Computed values

According to DFT (r2SCAN), InRuSc [Cmcm] has an Im ε_inter at ħω = 3 eV of 18 and an Im ε_inter at ħω = 5 eV of 9.7.
According to DFT (r2SCAN), CuPd3Sb8 [R-3] has an Im ε_inter at ħω = 0.5 eV of 57, an Im ε_inter at ħω = 0.75 eV of 37, an Im ε_inter at ħω = 1 eV of 50, an Im ε_inter at ħω = 1.25 eV of 46, an Im ε_inter at ħω = 1.5 eV of 44 and an Im ε_inter at ħω = 2 eV of 34.
At the DFT (r2SCAN) level, Pd6Pt2V [Fmmm] shows an Im ε_inter at ħω = 0.5 eV of 103, an Im ε_inter at ħω = 0.75 eV of 88, an Im ε_inter at ħω = 1 eV of 93, an Im ε_inter at ħω = 1.25 eV of 68, an Im ε_inter at ħω = 1.5 eV of 51 and an Im ε_inter at ħω = 2 eV of 29.
According to DFT (r2SCAN), Pd2PtZn5 [I4/mmm] has an Im ε_inter at ħω = 0.5 eV of 104, an Im ε_inter at ħω = 0.75 eV of 65, an Im ε_inter at ħω = 1 eV of 60, an Im ε_inter at ħω = 1.25 eV of 29, an Im ε_inter at ħω = 1.5 eV of 16 and an Im ε_inter at ħω = 2 eV of 7.8.
At the DFT (r2SCAN) level, OPtTi3 [Cmcm] shows an Im ε_inter at ħω = 3 eV of 13 and an Im ε_inter at ħω = 5 eV of 8.9.
At the DFT (r2SCAN) level, InPd2Ti2 [P4/mbm] shows an Im ε_inter at ħω = 0.5 eV of 37, an Im ε_inter at ħω = 0.75 eV of 36, an Im ε_inter at ħω = 1 eV of 46, an Im ε_inter at ħω = 1.25 eV of 37, an Im ε_inter at ħω = 1.5 eV of 33 and an Im ε_inter at ħω = 2 eV of 26.
At the r2SCAN+rVV10 level, 1T-CrTe2 shows an Im ε_inter at ħω = 0.5 eV of 19, an Im ε_inter at ħω = 0.75 eV of 13, an Im ε_inter at ħω = 1 eV of 13, an Im ε_inter at ħω = 1.25 eV of 11, an Im ε_inter at ħω = 1.5 eV of 9.4 and an Im ε_inter at ħω = 2 eV of 7.3.
According to DFT (r2SCAN), MnSc6Sn2 [P-62m] has an Im ε_inter at ħω = 0.5 eV of 30, an Im ε_inter at ħω = 0.75 eV of 32, an Im ε_inter at ħω = 1 eV of 31, an Im ε_inter at ħω = 1.25 eV of 26, an Im ε_inter at ħω = 1.5 eV of 18 and an Im ε_inter at ħω = 2 eV of 13.
At the DFT (r2SCAN) level, Ir3Nb2Ni3 [Pmmm] shows an Im ε_inter at ħω = 3 eV of 31 and an Im ε_inter at ħω = 5 eV of 9.2.
At the DFT (r2SCAN) level, GaGe3La2 [Pmm2] shows an Im ε_inter at ħω = 3 eV of 11 and an Im ε_inter at ħω = 5 eV of 7.6.
According to DFT (r2SCAN), FePaSi [Cmcm] has an Im ε_inter at ħω = 3 eV of 20 and an Im ε_inter at ħω = 5 eV of 10.
At the DFT (r2SCAN) level, Ba2BiO6Zn [Fm-3m] shows an Im ε_inter at ħω = 0.5 eV of 9.6, an Im ε_inter at ħω = 0.75 eV of 4.6, an Im ε_inter at ħω = 1 eV of 3.6, an Im ε_inter at ħω = 1.25 eV of 4.7, an Im ε_inter at ħω = 1.5 eV of 3.3 and an Im ε_inter at ħω = 2 eV of 1.5.
According to DFT (r2SCAN), Nb2Ta2Ti [C2/m] has an Im ε_inter at ħω = 0.5 eV of 128, an Im ε_inter at ħω = 0.75 eV of 70, an Im ε_inter at ħω = 1 eV of 36, an Im ε_inter at ħω = 1.25 eV of 22, an Im ε_inter at ħω = 1.5 eV of 15 and an Im ε_inter at ħω = 2 eV of 11.
At the DFT (r2SCAN) level, CaCu4La2Si4 [Immm] shows an Im ε_inter at ħω = 3 eV of 11 and an Im ε_inter at ħω = 5 eV of 8.2.
At the DFT (r2SCAN) level, NiPt3Sc2 [Cmmm] shows an Im ε_inter at ħω = 3 eV of 17 and an Im ε_inter at ħω = 5 eV of 9.9.
At the DFT (r2SCAN) level, AlAu3Ba2Sn4 [P-4m2] shows an Im ε_inter at ħω = 3 eV of 14 and an Im ε_inter at ħω = 5 eV of 6.1.
According to DFT (r2SCAN), Ag5Sb [Cmmm] has an Im ε_inter at ħω = 3 eV of 9.6 and an Im ε_inter at ħω = 5 eV of 4.9.
According to DFT (r2SCAN), In2Pt8Sb [P4/mmm] has an Im ε_inter at ħω = 3 eV of 12 and an Im ε_inter at ħω = 5 eV of 6.4.
At the DFT (r2SCAN) level, CCrY2Zn [P4/mmm] shows an Im ε_inter at ħω = 0.5 eV of 17, an Im ε_inter at ħω = 0.75 eV of 26, an Im ε_inter at ħω = 1 eV of 20, an Im ε_inter at ħω = 1.25 eV of 16, an Im ε_inter at ħω = 1.5 eV of 16 and an Im ε_inter at ħω = 2 eV of 16.
At the DFT (r2SCAN) level, Nb2PdPt3 [Pmm2] shows an Im ε_inter at ħω = 0.5 eV of 31, an Im ε_inter at ħω = 0.75 eV of 26, an Im ε_inter at ħω = 1 eV of 25, an Im ε_inter at ħω = 1.25 eV of 23, an Im ε_inter at ħω = 1.5 eV of 21 and an Im ε_inter at ħω = 2 eV of 23.
At the DFT (r2SCAN) level, AlCa3N [Pm-3m] shows an Im ε_inter at ħω = 3 eV of 3.5 and an Im ε_inter at ħω = 5 eV of 3.8.
According to DFT (r2SCAN), Mo5W2 [R-3m] has an Im ε_inter at ħω = 0.5 eV of 23, an Im ε_inter at ħω = 0.75 eV of 23, an Im ε_inter at ħω = 1 eV of 21, an Im ε_inter at ħω = 1.25 eV of 19, an Im ε_inter at ħω = 1.5 eV of 21 and an Im ε_inter at ħω = 2 eV of 29.
At the DFT (r2SCAN) level, Y2ScMg3 [P4/mmm] shows an Im ε_inter at ħω = 0.5 eV of 38, an Im ε_inter at ħω = 0.75 eV of 21, an Im ε_inter at ħω = 1 eV of 16, an Im ε_inter at ħω = 1.25 eV of 20, an Im ε_inter at ħω = 1.5 eV of 22 and an Im ε_inter at ħω = 2 eV of 17.
According to DFT (r2SCAN), FeCoNi6 [P4/mmm] has an Im ε_inter at ħω = 0.5 eV of 37, an Im ε_inter at ħω = 0.75 eV of 37, an Im ε_inter at ħω = 1 eV of 39, an Im ε_inter at ħω = 1.25 eV of 29, an Im ε_inter at ħω = 1.5 eV of 35 and an Im ε_inter at ħω = 2 eV of 27.
According to DFT (r2SCAN), NbW [P4/nmm] has an Im ε_inter at ħω = 3 eV of 21 and an Im ε_inter at ħω = 5 eV of 24.
According to DFT (r2SCAN), BiSc6Se3Si2 [C2/m] has an Im ε_inter at ħω = 0.5 eV of 2.0, an Im ε_inter at ħω = 0.75 eV of 5.8, an Im ε_inter at ħω = 1 eV of 11, an Im ε_inter at ħω = 1.25 eV of 15, an Im ε_inter at ħω = 1.5 eV of 16 and an Im ε_inter at ħω = 2 eV of 13.
At the DFT (r2SCAN) level, Ag4In2La [I4/mmm] shows an Im ε_inter at ħω = 3 eV of 12 and an Im ε_inter at ħω = 5 eV of 4.2.
According to DFT (r2SCAN), Ge2Sc6SnTe3 [C2/m] has an Im ε_inter at ħω = 3 eV of 12 and an Im ε_inter at ħω = 5 eV of 7.2.
According to DFT (r2SCAN), Ge3La10P3 [P-62m] has an Im ε_inter at ħω = 0.5 eV of 51, an Im ε_inter at ħω = 0.75 eV of 22, an Im ε_inter at ħω = 1 eV of 16, an Im ε_inter at ħω = 1.25 eV of 22, an Im ε_inter at ħω = 1.5 eV of 21 and an Im ε_inter at ħω = 2 eV of 15.
At the r2SCAN+rVV10 level, BaSe3Ta [P63/mmc] shows an Im ε_inter at ħω = 0.5 eV of 13, an Im ε_inter at ħω = 0.75 eV of 7.3, an Im ε_inter at ħω = 1 eV of 4.1, an Im ε_inter at ħω = 1.25 eV of 2.8, an Im ε_inter at ħω = 1.5 eV of 3.3 and an Im ε_inter at ħω = 2 eV of 7.8.
At the DFT (r2SCAN) level, HgLi4 [I4/m] shows an Im ε_inter at ħω = 0.5 eV of 17, an Im ε_inter at ħω = 0.75 eV of 48, an Im ε_inter at ħω = 1 eV of 27, an Im ε_inter at ħω = 1.25 eV of 18, an Im ε_inter at ħω = 1.5 eV of 10 and an Im ε_inter at ħω = 2 eV of 4.3.
According to DFT (r2SCAN), Ca3Pt8Y [R3m] has an Im ε_inter at ħω = 3 eV of 12 and an Im ε_inter at ħω = 5 eV of 5.4.